r²SCAN on r²SCAN+rVV10 geometries predicts that an unsupported (011) nanosheet comprising 8 cationic layers of orthorhombic Pca21-HfO2 (polar axis c, in-plane lattice relaxed, with areas as cut, with 1 × (OH⁻ added on the positive face and H⁺ added on the negative face) per 37 Å² cell) (remark: not checked against measurements) has a surface energy (mean of both faces, relative to the crystal and free H2O at 0 K) of 1.21 J/m2, an energy relative to the bulk monoclinic (P21/c) phase and free H2O at 0 K of 411.7 meV per cation and an energy of the crystal that it was cut from relative to the bulk monoclinic (P21/c) phase of 61.7 meV per cation.